First-principles data

Calculations on a Ga atom (bonded to 4 O; 3.26 Å from the defect) at an O vacancy holding one H (charge +1; as H on metal; the missing O was bonded to 3 In and 1 Ga; nearest metals In at 1.9 Å, In at 2.1 Å, Ga at 2.4 Å, In at 2.4 Å and Ga at 3.3 Å) in amorphous-phase InGaZnO4 with HSE06 on r²SCAN geometries (remark: such values missed their lab check; a learned potential made the glass; includes a lasting rearrangement of the glass) yield a ⁷¹Ga quadrupole coupling constant (C_Q) of 20.4 MHz.